First-principles data

Calculations on ZnCuTiHf [F-43m] with r²SCAN yield a CIELAB lightness of 71, an a* coordinate in CIELAB color space of 7, a b* value of 0.00 and a CIELAB chroma C* of 7.
Calculations on NbPdBi [I4/mmm] with r²SCAN yield a width of the photon-energy range with hyperbolic dispersion of 0.00 eV and an interband ε2 averaged over 800–2500 nm of 32.
With r²SCAN+rVV10 shifted to the HSE06 gap, we obtain for LaRbSiSe4 [P2_1] a principal refractive index at 589 nm (axis nearly normal to the ab plane) of 2.36, an index of refraction along b at a wavelength of 589 nm of 2.45 and a refractive index for 589 nm light polarised at an angle of 9° to the a-axis of 2.48.
Calculations on GaCo3Sm3 [Cmcm] with r²SCAN yield a bulk modulus B of 74 GPa.